compound  space group  system  theory  calculated band gap E_g [eV]
AgZnAlSe3  #8  ordering with Cm symmetry, 57% of pairs unlike  DSH  2.02